DFT results

crystal & space group & system & method & bulk elastic modulus [GPa] \\
\hline
Cr2B3 & Cmcm & - & MACE-MPA-0 (machine-learned potential) & 306 \\
NbMoGa6 & P4/mmm & - & DFT-HSE06 & 141 \\
V3NiN & Pm-3m & on the lattice of V3PtN & BEEF-vdW & 183 \\
LuOH & F-43m & - & DFT-r2SCAN & 146 \\
C7H6N4Te3 & P-1 & - & PET-MAD-S 1.6+D3(BJ) (machine-learned potential) & 8 \\
Y2CrPt3Si4 & P-4m2 & - & DFT-PBEsol & 161 \\
RuIn2 & P4/mmm & - & PET-MAD-S 1.6 (machine-learned potential) & 109 \\
WOs2Ga & P4/mmm & - & DFT-r2SCAN & 310 \\